## MgHfTeO6 [P-31c]
r2SCAN results
formation energy from the elements: -2.35 eV atom⁻¹